Simulation summary

Within GGA-PBE, trigonal NbMoCSi in No. 156 is found to have a theoretical band gap of 0.00 eV.